{"compound": "OI-hafnium dioxide", "system": "(111)-oriented surface", "method": "r2SCAN meta-GGA", "surface energy σ [J m⁻²]": 1.6}
{"compound": "TeSeO₄", "space_group": "Ima2", "system": "(110)-oriented surface", "method": "r2SCAN meta-GGA", "remark": "may be polar", "surface energy σ [J m⁻²]": 0.7}
{"compound": "La₂Re₃O₉ (lanthanum rhenium oxide)", "space_group": "Imma", "system": "(110)-oriented surface", "method": "r2SCAN meta-GGA", "surface energy σ [J m⁻²]": 1.2}
{"compound": "Cr₅Si₃ (chromium silicide)", "space_group": "I4/mcm", "system": "(112)-oriented surface", "method": "r2SCAN meta-GGA", "surface energy σ [J m⁻²]": 1.9}
{"compound": "Li₅MgMn₂N₃S", "space_group": "Pc", "system": "(111̄)-oriented surface", "method": "r2SCAN meta-GGA", "remark": "may be polar", "surface energy σ [J m⁻²]": 0.9}
{"compound": "Rb₂KP (rubidium potassium phosphide)", "space_group": "F4̄3m", "system": "(100)-oriented surface", "method": "r2SCAN meta-GGA", "remark": "perhaps lowered by a distortion", "surface energy σ [J m⁻²]": 0.2}
{"compound": "Tl6Se2S", "space_group": "C2/m", "system": "(10-1) surface", "method": "r2SCAN+rVV10", "surface energy σ [J m⁻²]": 0.3}
{"compound": "BeScON", "space_group": "Pca2₁", "system": "(110)-oriented surface", "method": "r2SCAN meta-GGA", "surface energy σ [J m⁻²]": 1.5}
{"compound": "RhPdSn", "space_group": "Pnma", "system": "(013) surface", "method": "r2SCAN meta-GGA", "surface energy σ [J m⁻²]": 1.4}
{"compound": "Sc₂Mn₃Ni intermetallic", "space_group": "R3̄m", "system": "(101̄1)-oriented surface", "method": "r2SCAN meta-GGA", "surface energy σ [J m⁻²]": 1.7}
{"compound": "chalcopyrite ZnGeSb₂", "space_group": "I4̄2d", "system": "(103)-oriented surface", "method": "r2SCAN+D4", "remark": "may be polar", "surface energy σ [J m⁻²]": 0.7}
{"compound": "Fe4CoB3", "space_group": "I4/mcm", "system": "(103) surface", "method": "GGA-PBEsol", "surface energy σ [J m⁻²]": 3.1}
{"compound": "VCoRuSi", "space_group": "P4/nmm", "system": "(100) surface", "method": "r2SCAN meta-GGA", "surface energy σ [J m⁻²]": 2.4}
{"compound": "KSb", "space_group": "P21/c", "system": "(101) surface", "method": "r2SCAN meta-GGA", "surface energy σ [J m⁻²]": 0.2}
{"compound": "La₃MoO₆ (lanthanum molybdenum oxide)", "space_group": "R3̄", "system": "(0001)-oriented surface", "method": "r2SCAN+U", "remark": "perhaps lowered by a distortion", "surface energy σ [J m⁻²]": 1.0}
{"compound": "Co₂Pt₃ intermetallic", "space_group": "P3̄m1", "system": "(0001)-oriented surface", "method": "r2SCAN meta-GGA", "surface energy σ [J m⁻²]": 1.0}
{"compound": "MnFe₆Ni intermetallic", "space_group": "P6̄m2", "system": "(0001)-oriented surface", "method": "r2SCAN meta-GGA", "surface energy σ [J m⁻²]": 2.1}
{"compound": "ScNiCuAl", "space_group": "F-43m", "system": "(110) surface, no spin", "method": "r2SCAN meta-GGA", "surface energy σ [J m⁻²]": 1.5}
{"compound": "RbEuS2", "space_group": "R-3m", "system": "(10-17) surface", "method": "r2SCAN meta-GGA", "surface energy σ [J m⁻²]": 0.4}
{"compound": "MgB₁₂H₉", "space_group": "C2", "system": "(100)-oriented surface", "method": "r2SCAN meta-GGA", "surface energy σ [J m⁻²]": 0.9}
{"compound": "Mg₃MoN₄ (magnesium molybdenum nitride)", "space_group": "C2", "system": "(111̄)-oriented surface", "method": "r2SCAN meta-GGA", "surface energy σ [J m⁻²]": 1.5}
{"compound": "AsS₂", "space_group": "P2₁", "system": "(010)-oriented surface", "method": "r2SCAN+rVV10", "surface energy σ [J m⁻²]": 0.2}
{"compound": "Zn₂AuInO₄ (zinc gold indium oxide)", "space_group": "R3m", "system": "(101̄7)-oriented surface", "method": "r2SCAN meta-GGA", "remark": "may be polar", "surface energy σ [J m⁻²]": 1.1}
{"compound": "Mn₂Ir intermetallic", "space_group": "I4₁/amd", "system": "(114)-oriented surface", "method": "r2SCAN meta-GGA", "surface energy σ [J m⁻²]": 2.2}